Calculated properties

## I₂Br (C2), [010] axis strained uniaxially by +3%
HSE06+D3 results
remark: doubtful: it relaxed to a cell whose proportions differ from the given one's by over 8%; without LO-TO splitting
top optical phonon: 178 cm-1